Calculated properties

trigonal InGaS2 in P-3m1 | PBE+D3(BJ) | lattice constant a: 3.728 Å | lattice constant c: 15.85 Å | density: 4.329 g/cm³ | mean distance to the nearest neighbour: 2.445 Å | mean spacing of the layers: 7.923 Å